Computed values

- GeNb₂O₆ (Cc), W_Nb, on the 4a site, fractional coordinates 0.33, 0.26, 0.02: HSE (remark: further charges may be stable) transition level above valence band (+1/0) 2.02 eV, transition level below conduction band (+1/0) 0.67 eV